Computed values

hexagonal USi<sub>2</sub>(11-20) slab, slab thickness = 4.0 Å
functional: r²SCAN
remark: doubtful: it includes the strain energy of another functional's geometry
surface energy: 1.20 J/m²

orthorhombic Nb<sub>2</sub>TiVO<sub>8</sub>(100) slab (Cmmm), slab thickness = 9.9 Å
functional: r²SCAN+D3(BJ)-ATM
remark: doubtful: it includes the strain energy of another functional's geometry
surface energy: 1.32 J/m²

orthorhombic Cu<sub>2</sub>CdGeSe<sub>4</sub>(110) slab (Pmn2<sub>1</sub>), slab thickness = 10.4 Å
functional: HSE06
surface energy: 0.19 J/m²

monoclinic Ca<sub>2</sub>Pd<sub>6</sub>Sb(100) slab (C2/m), slab thickness = 19.0 Å
functional: rev-vdW-DF2
remark: doubtful: it includes the strain energy of another functional's geometry
surface energy: 1.27 J/m²

β-SrHN(010) slab, slab thickness = 9.7 Å
functional: HSE06
remark: doubtful: it includes the strain energy of another functional's geometry
surface energy: 0.80 J/m²

PtPdNi2 (R3m), (11-20) surface, 6.7 Å film
functional: SevenNet-0 (machine-learned potential)
surface energy: 1.86 J/m²

Zr2Ti3Ge4 (P21/c), (100) surface, 13.0 Å film
functional: r²SCAN+SOC
remark: doubtful: it includes the strain energy of another functional's geometry
surface energy: 1.75 J/m²

tetragonal Mg<sub>2</sub>LaPt<sub>2</sub>(100) slab (I4/mmm), slab thickness = 10.2 Å
functional: r²SCAN+SOC
remark: doubtful: it includes the strain energy of another functional's geometry
surface energy: 1.14 J/m²

trigonal AuSnAs(11-20) slab (P3m1), slab thickness = 3.9 Å
functional: PBEsol
surface energy: 0.65 J/m²

post-perovskite MgGeO<sub>3</sub>(110) slab, slab thickness = 10.8 Å
functional: r²SCAN
surface energy: 1.77 J/m²

orthorhombic Ga<sub>2</sub>BN<sub>2</sub>P(100) slab (Imm2), slab thickness = 4.8 Å
functional: PBEsol
surface energy: 1.40 J/m²

tetragonal Ta<sub>3</sub>W<sub>5</sub>(110) slab (P4/mmm), slab thickness = 11.3 Å
functional: PET-MAD-S 1.6 (machine-learned potential)
surface energy: 3.16 J/m²

cubic Ti<sub>3</sub>Cu<sub>2</sub>O(001) slab (P4<sub>1</sub>32), slab thickness = 5.0 Å
functional: BEEF-vdW
remark: doubtful: it includes the strain energy of another functional's geometry
surface energy: 2.05 J/m²

orthorhombic MnZn<sub>2</sub>N<sub>3</sub>(100) slab (Cmc2<sub>1</sub>), slab thickness = 9.4 Å
functional: HSE06
remark: not the ground state; doubtful: it includes the strain energy of another functional's geometry
surface energy: 1.06 J/m²

orthorhombic ZrCoSi(100) slab (Pnma), slab thickness = 12.8 Å
functional: vdW-DF-cx
remark: doubtful: it includes the strain energy of another functional's geometry
surface energy: 2.82 J/m²

tetragonal Ti<sub>3</sub>Se(100) slab (I-4), slab thickness = 10.1 Å
functional: r²SCAN+SOC
surface energy: 1.84 J/m²

monoclinic Nb<sub>8</sub>W<sub>2</sub>Mo(110) slab (C2/m), slab thickness = 8.5 Å
functional: MS0
remark: doubtful: it includes the strain energy of another functional's geometry
surface energy: 2.78 J/m²

hexagonal Ti<sub>6</sub>Bi<sub>2</sub>P(10-10) slab (P-62m), slab thickness = 18.8 Å
functional: r²SCAN+D3(BJ)
surface energy: 1.55 J/m²

rhombohedral CaZnSbH(11-20) slab (R-3m), slab thickness = 8.6 Å
functional: optB88-vdW
remark: doubtful: it includes the strain energy of another functional's geometry
surface energy: 0.64 J/m²

monoclinic Sc<sub>3</sub>Ir<sub>2</sub>Ga<sub>4</sub>(100) slab (C2/m), slab thickness = 8.5 Å
functional: HSE06
remark: doubtful: it includes the strain energy of another functional's geometry
surface energy: 1.68 J/m²

orthorhombic Y<sub>3</sub>AlN(110) slab (Cmcm), slab thickness = 10.2 Å
functional: r²SCAN
surface energy: 1.14 J/m²

rhombohedral WCo(11-20) slab (R-3m), slab thickness = 5.4 Å
functional: PBEsol+SOC
remark: doubtful: it includes the strain energy of another functional's geometry
surface energy: 2.70 J/m²

orthorhombic Sc<sub>2</sub>Cu<sub>2</sub>Sn(110) slab (Cmmm), slab thickness = 15.8 Å
functional: vdW-DF3-opt1
remark: doubtful: it includes the strain energy of another functional's geometry
surface energy: 1.64 J/m²

tetragonal BaFeSi<sub>3</sub>(100) slab (I4mm), slab thickness = 12.7 Å
functional: HSE06
remark: doubtful: it includes the strain energy of another functional's geometry
surface energy: -0.51 J/m²